Simulation summary

Compound  Theory  Al-Br distance in the transition state (breaking bond) [Å]  Magnitude of the transition state's imaginary frequency (rigid slab) [cm-1]  Net Bader charge on the adsorbate in the transition state [e]  Zero-point correction to the forward barrier [eV]
AlHBr2* → AlHBr* + Br* over the clean Al-terminated D023-ZrAl3(110) surface  rev-vdW-DF2  2.95  51  -1.31  -0.01